First-principles data

Within PBEsol, B/F co-substituted anatase TiO2 with 1 B on the Ti sublattice and 1 F on the O sublattice per 16 f.u. (lowest arrangement found, stress-free, space group P1) (remark: not checked against measurements) is found to have a lowest optical phonon frequency at q = 0 (48-atom cell, no non-analytic correction) of 70 1/cm and a highest zone-centre optical phonon frequency in the 48-atom cell without LO-TO splitting of 1277 1/cm.
perovskite BaZrO3 with 2 Y for Ba and 1 Ba vacancy in 8 formula units (lowest arrangement found, stress-free, space group Pmm2) was studied in PBEsol (remark: not checked against measurements), where its lowest optical phonon frequency at q = 0 (39-atom cell, no non-analytic correction) equals 62 1/cm and its highest zone-centre optical phonon frequency in the 39-atom cell without LO-TO splitting equals 777 1/cm.
Within PBEsol, rutile-structured TiO2 with Ti-site co-substitution of 1 In and 1 V per 16-f.u. supercell (lowest arrangement found, stress-free, space group Cm) (remark: not checked against measurements) is found to have a lowest optical phonon frequency at q = 0 (48-atom cell, no non-analytic correction) of 63 1/cm and a highest zone-centre optical phonon frequency in the 48-atom cell without LO-TO splitting of 831 1/cm.
rocksalt MgO with 1 Zr_Mg and 2 Li_Mg per 16 f.u. (lowest arrangement found, stress-free, space group Cm) was studied in PBEsol (remark: not checked against measurements), where its lowest optical phonon frequency at q = 0 (32-atom cell, no non-analytic correction) equals 175 1/cm and its highest zone-centre optical phonon frequency in the 32-atom cell without LO-TO splitting equals 678 1/cm.